Calculated properties

Crystal & Space group & Case & Theory & Remark & Result \\
\hline
α-quartz SiO2 & P3221 & substitutional Bi impurity at the Si site, charge 0, spin 1/2, about C1 symmetry, nucleus: Si with 4 O at 1.60 to 1.62 Å, 4.27 Å from the atom with the most spin & r²SCAN on HSE06 geometries & - & spin density integrated over the atom's Voronoi cell 0.004 electrons \\
a-HfSiO4 & - & reaction Hf-O + HBr → Hf-Br + H-O of one molecule with one Hf-O bond, at a typical 2.02 Å bond making Hf–O–Hf angles of 113° and 147°, target Hf bonded to 6 O, leaving O to 3 Hf & r²SCAN+rVV10 & a learned potential made the glass; other bonds change too; the molecule splits at another bond first; the attacked bond doesn't fully break & ZPE-corrected minus uncorrected reaction energy (both measured from the free gas and the empty glass) 0.17 eV \\